Simulation summary

amorphous In-Zn-O with In:Zn = 1:3, Zn atom (bonded to 5 O at 1.97 to 2.22 Å), pristine structure from quench run 2 by DFT-r2SCAN (remark: such values missed their lab check; a learned potential made the glass) → quadrupole coupling C_Q of ⁶⁷Zn 20.9 MHz, field-gradient asymmetry η 0.64
a-InGaZnO (In:Ga:Zn = 5:1:6), Zn atom (bonded to 4 O; 3.00 Å from the defect) at an O vacancy (charge 0; the missing O was bonded to 1 In and 3 Zn; nearest metals In at 1.5 Å, Zn at 1.8 Å, Zn at 1.9 Å, Zn at 2.6 Å and Zn at 3.0 Å) by HSE06 on r2SCAN geometries (remark: such values missed their lab check; a learned potential made the glass) → quadrupole coupling C_Q of ⁶⁷Zn 14.1 MHz
amorphous In-Zn-O with In:Zn = 1:1, Zn atom (bonded to 4 O at 1.92 to 2.12 Å), pristine structure from quench run 4 by HSE06 on r2SCAN geometries (remark: such values missed their lab check; a learned potential made the glass) → quadrupole coupling C_Q of ⁶⁷Zn 23.5 MHz
amorphous In-Zn-O with In:Zn = 1:5, Zn atom (bonded to 4 O; to 5 O without the defect; 2.55 Å from the defect) at an O vacancy (charge +2; the missing O was bonded to 3 In and 2 Zn; nearest metals In at 2.5 Å, In at 2.5 Å, Zn at 2.5 Å, In at 2.6 Å and Zn at 2.7 Å) by LAK on r2SCAN geometries (remark: such values missed their lab check; a learned potential made the glass) → quadrupole coupling C_Q of ⁶⁷Zn 15.7 MHz
InGaZnO4 (amorphous), Zn atom (bonded to 4 O; 2.27 Å from the defect) at an O vacancy holding one H (charge +1; as H on metal; the missing O was bonded to 1 Ga and 2 Zn; nearest metals Ga at 1.7 Å, Zn at 2.2 Å, Zn at 2.3 Å, Ga at 3.2 Å and Ga at 3.4 Å) by DFT-r2SCAN (remark: such values missed their lab check; a learned potential made the glass; the sign means little, as η is near 1) → quadrupole coupling C_Q of ⁶⁷Zn 40.4 MHz, field-gradient asymmetry η 0.91
a-InGaZnO (In:Ga:Zn = 4:2:3), Zn atom (bonded to 4 O; 3.29 Å from the defect) at an O vacancy holding one H (charge -1; as H on metal; the missing O was bonded to 1 In, 1 Ga and 1 Zn; nearest metals Ga at 1.4 Å, In at 1.8 Å, Zn at 2.2 Å, In at 3.2 Å and Zn at 3.3 Å) by HSE06 on r2SCAN geometries (remark: such values missed their lab check; a learned potential made the glass; it may ionize in a larger cell; metals trap two of the electrons, and in HSE06 such forms are almost never as stable as charge +1) → quadrupole coupling C_Q of ⁶⁷Zn -22.8 MHz
a-InGaZnO (In:Ga:Zn = 2:1:1), Zn atom (bonded to 4 O; 3.74 Å from the defect) at an O vacancy holding one H (charge -1; as H on metal; the missing O was bonded to 1 Ga and 2 Zn; nearest metals Zn at 1.6 Å, Ga at 1.6 Å, Zn at 2.2 Å, Zn at 2.6 Å and In at 3.3 Å) by HSE06 on r2SCAN geometries (remark: such values missed their lab check; a learned potential made the glass; the structure isn't a minimum in HSE06; it may ionize in a larger cell; metals trap two of the electrons, and in HSE06 such forms are almost never as stable as charge +1) → quadrupole coupling C_Q of ⁶⁷Zn 21.5 MHz
a-InGaZnO (In:Ga:Zn = 1:1:2), Zn atom (bonded to 4 O; 3.63 Å from the defect) at an O vacancy holding two H (charge +2; as one H on metal and a hydroxyl; the missing O was bonded to 1 In and 3 Zn; nearest metals Zn at 2.0 Å, Zn at 2.0 Å, In at 2.1 Å, Zn at 2.4 Å and Zn at 3.6 Å) by LAK on r2SCAN geometries (remark: such values missed their lab check; a learned potential made the glass) → quadrupole coupling C_Q of ⁶⁷Zn -36.8 MHz
amorphous In-Zn oxide (In:Zn = 1:2), Zn atom (bonded to 4 O at 1.85 to 2.05 Å), defect-free, quenched sample 2 by LAK on r2SCAN geometries (remark: such values missed their lab check; a learned potential made the glass) → quadrupole coupling C_Q of ⁶⁷Zn -29.3 MHz
a-InGaZnO (In:Ga:Zn = 5:1:3), Zn atom (bonded to 4 O; 2.52 Å from the defect) at interstitial H (charge -1; as a hydroxyl; nearest metals Zn at 2.5 Å, Zn at 2.6 Å, Zn at 2.6 Å, In at 2.9 Å and In at 2.9 Å) by DFT-r2SCAN (remark: such values missed their lab check; a learned potential made the glass; metals trap two of the electrons, and in HSE06 such forms are almost never as stable as charge +1; includes a lasting rearrangement of the glass) → quadrupole coupling C_Q of ⁶⁷Zn 20.9 MHz, field-gradient asymmetry η 0.49
amorphous In-Ga-Zn oxide (In:Ga:Zn = 1:3:2), Zn atom (bonded to 4 O; 2.81 Å from the defect) at interstitial H (charge -1; as H on metal; nearest metals Zn at 1.9 Å, In at 1.9 Å, Ga at 2.6 Å, In at 2.8 Å and Zn at 2.8 Å) by HSE06 on r2SCAN geometries (remark: such values missed their lab check; a learned potential made the glass; usually not the lowest form at this charge; includes a lasting rearrangement of the glass) → quadrupole coupling C_Q of ⁶⁷Zn -23.8 MHz
amorphous Ga-Zn oxide (Ga:Zn = 1:5), Zn atom (bonded to 4 O; 3.67 Å from the defect) at interstitial H (charge -1; as a hydroxyl; nearest metals Zn at 2.4 Å, Zn at 2.4 Å, Zn at 2.6 Å, Zn at 2.6 Å and Zn at 3.3 Å) by HSE06 on r2SCAN geometries (remark: such values missed their lab check; a learned potential made the glass; it may ionize in a larger cell; metals trap two of the electrons, and in HSE06 such forms are almost never as stable as charge +1; includes a lasting rearrangement of the glass) → quadrupole coupling C_Q of ⁶⁷Zn -25.4 MHz
a-InGaZnO (In:Ga:Zn = 3:2:1), Zn atom (bonded to 4 O; 3.52 Å from the defect) at an O vacancy holding one H (charge -1; as H on metal; the missing O was bonded to 3 In and 1 Ga; nearest metals Ga at 2.0 Å, In at 2.3 Å, In at 2.3 Å, In at 2.8 Å and Zn at 3.5 Å) by HSE06 on r2SCAN geometries (remark: such values missed their lab check; a learned potential made the glass; it may ionize in a larger cell; metals trap two of the electrons, and in HSE06 such forms are almost never as stable as charge +1; includes a lasting rearrangement of the glass; the sign means little, as η is near 1) → quadrupole coupling C_Q of ⁶⁷Zn 20.4 MHz
amorphous Ga-Zn-O with Ga:Zn = 1:1, Zn atom (bonded to 4 O at 1.91 to 2.06 Å), pristine structure from quench run 2 by r2SCAN with semicore states (remark: such values missed their lab check; a learned potential made the glass; the sign means little, as η is near 1) → quadrupole coupling C_Q of ⁶⁷Zn -22.8 MHz
a-InGaZnO (In:Ga:Zn = 1:1:4), Zn atom (bonded to 5 O; 2.80 Å from the defect) at interstitial H (charge -1; as a hydroxyl; nearest metals Ga at 2.5 Å, In at 2.5 Å, In at 2.6 Å, In at 2.7 Å and Zn at 2.8 Å) by HSE06 on r2SCAN geometries (remark: such values missed their lab check; a learned potential made the glass; it may ionize in a larger cell; metals trap two of the electrons, and in HSE06 such forms are almost never as stable as charge +1; includes a lasting rearrangement of the glass) → quadrupole coupling C_Q of ⁶⁷Zn 9.1 MHz